Simulation summary

## clean (111) surface of copper, pentakis(dimethylamido)tantalum adsorbed on a full inhibitor layer of acetylacetone (enol) (bound by Hacac → C5H7O2* + ½ H2; 2.7 per nm²), less one molecule per cell,, in-plane cell area 1.48 nm², pressure of the gas 10 Pa
transition-state theory on r²SCAN+rVV10 results
remark: not checked against measurements; with estimated vibrations
common logarithm of the fraction of sites occupied by the intact molecule at equilibrium at 250 °C, disregarding reactions: -6.6

## clean (100) surface of TiN, bis(ethylcyclopentadienyl)ruthenium adsorbed on a full inhibitor layer of benzenethiol (bound by PhSH → C6H5S* + ½ H2; 2.8 per nm²), less one molecule per cell,, in-plane cell area 1.78 nm², pressure of the gas 10 Pa
transition-state theory on r²SCAN+rVV10 results
remark: not checked against measurements; its electronic state is in doubt; with estimated vibrations
common logarithm of the fraction of sites occupied by the intact molecule at equilibrium at 250 °C, disregarding reactions: -6.4

## a-Al2O3 surface covered with fluorine at 7.2 atoms/nm², RuO4 adsorbed, in-plane cell area 1.11 nm², pressure of the gas 10 Pa
transition-state theory on r²SCAN+rVV10 results
remark: not checked against measurements; one patch of a glass that a learned potential made; the slab has a lower form
common logarithm of the fraction of sites occupied by the intact molecule at equilibrium at 250 °C, disregarding reactions: -3.8

## non-crystalline Si3N4 with 4.3 surface NH2 and 4.3 surface NH per square nanometer, MoO2Br2 adsorbed on a full inhibitor layer of acetylacetone (enol) (bound by Hacac + NH2* → C5H7O2* + NH3; 3.4 per nm²), less one molecule per cell,, in-plane cell area 1.16 nm², pressure of the gas 10 Pa
transition-state theory on r²SCAN+rVV10 results
remark: not checked against measurements; one patch of a glass that a learned potential made; the slab has a lower form; with estimated vibrations
common logarithm of the fraction of sites occupied by the intact molecule at equilibrium at 400 °C, disregarding reactions: -5.8

## a-SiO2 surface covered with fluorine at 4.1 atoms/nm², HfCl4 adsorbed, in-plane cell area 1.45 nm², pressure of the gas 10 Pa
transition-state theory on ωB97M-V//r²SCAN+rVV10 results
remark: not checked against measurements; one patch of a glass that a learned potential made; the slab has a lower form
common logarithm of the fraction of sites occupied by the intact molecule at equilibrium at 250 °C, disregarding reactions: -7.0

## clean (110) surface of tungsten, tricarbonyl(cycloheptatriene)molybdenum adsorbed on a full inhibitor layer of trimethoxy(propyl)silane (bound by Si(nPr)(OMe)3 → SiC5H13O2* + CH2O* + ½ H2; 2.0 per nm²), less one molecule per cell,, in-plane cell area 1.48 nm², pressure of the gas 10 Pa
transition-state theory on r²SCAN+rVV10 results
remark: not checked against measurements; the adsorbed molecule has taken so much charge that it has all but reacted; the reference layer relaxed to a lower form; with estimated vibrations
common logarithm of the fraction of sites occupied by the intact molecule at equilibrium at 250 °C, disregarding reactions: 0.0

## bare C54-TiSi2(001), tetrakis(dimethylamido)hafnium adsorbed on a full inhibitor layer of butanethiol (bound by BuSH → C4H9S* + H*; 5.1 per nm²), 1.57 nm² cell, gas at 10 Pa
transition-state theory on optB88-vdW//r²SCAN+rVV10 results
remark: not checked against measurements; the slab has a lower form; with estimated vibrations
common logarithm of the fraction of sites occupied by the intact molecule at equilibrium at 250 °C, disregarding reactions: -8.6

## bare Ru(0001), dicarbonyl(cyclopentadienyl)(ethyl)ruthenium adsorbed on a full inhibitor layer of aniline (bound by aniline → C6H6N* + ½ H2; 1.9 per nm²), 1.57 nm² cell, gas at 10 Pa
transition-state theory on rev-vdW-DF2//r²SCAN+rVV10 results
remark: not checked against measurements; with estimated vibrations
common logarithm of the fraction of sites occupied by the intact molecule at equilibrium at 250 °C, disregarding reactions: -1.2

## bare Mo(110), MoO2Cl2 adsorbed on a full inhibitor layer of acetic acid (bound by AcOH → C2H3O* + O* + ½ H2; 3.9 per nm²), 1.54 nm² cell, gas at 10 Pa
transition-state theory on rev-vdW-DF2//r²SCAN+rVV10 results
remark: not checked against measurements; with estimated vibrations
common logarithm of the fraction of sites occupied by the intact molecule at equilibrium at 400 °C, disregarding reactions: -2.1

## a-Ta2O5 with an OH site density of 4.7 sites/nm², HfCl4 adsorbed on a full inhibitor layer of trimethoxy(propyl)silane (bound by Si(nPr)(OMe)3 + H* → SiC5H13O2* + CH4O; 1.6 per nm²), in-plane cell area 1.27 nm², pressure of the gas 10 Pa
transition-state theory on ωB97M-V//r²SCAN+rVV10 results
remark: not checked against measurements; one patch of a glass that a learned potential made; the slab has a lower form; with estimated vibrations
common logarithm of the fraction of sites occupied by the intact molecule at equilibrium at 250 °C, disregarding reactions: 0.0

## Cu2O(100) with a bridging OH density of 5.6 nm⁻², as a model of the native oxide on Cu, HfCl4 adsorbed on a full inhibitor layer of aniline (bound by aniline + OH* → C6H6N* + H2O; 4.2 per nm²), in-plane cell area 1.43 nm², pressure of the gas 10 Pa
transition-state theory on optB88-vdW//r²SCAN+rVV10 results
remark: not checked against measurements; the adsorbed precursor has a lower state, perhaps behind a barrier; with estimated vibrations
common logarithm of the fraction of sites occupied by the intact molecule at equilibrium at 250 °C, disregarding reactions: -8.3

## amorphous TiO2 with 4.1 OH per nm², trichloro(cyclopentadienyl)hafnium adsorbed, 1.46 nm² cell, gas at 10 Pa
transition-state theory on ωB97M-V//r²SCAN+rVV10 results
remark: not checked against measurements; one patch of a glass that a learned potential made
common logarithm of the fraction of sites occupied by the intact molecule at equilibrium at 250 °C, disregarding reactions: 0.0